Simulation summary

Ga2O3 (gallium sesquioxide) [No. 12], β-gallia-type structure, axes b < c < a, β = 104°, in uniaxial strain normal to (010), lateral lattice held by r²SCAN (remark: past the first instability in r2SCAN) → stored elastic energy at 27% elongation 454.6 meV atom⁻¹
TiSi2 [P6222], C40 structure, in shear on (0001) along [-12-10], other stresses relaxed by r²SCAN (remark: past the first instability in r2SCAN) → strain energy at 27% shear strain 245.4 meV atom⁻¹, strain energy at 28% shear strain 259.3 meV atom⁻¹, strain energy at 28.9% shear strain 271.7 meV atom⁻¹, strain energy at 29.8% shear strain 283.5 meV atom⁻¹, strain energy at 31.5% shear strain 307.1 meV atom⁻¹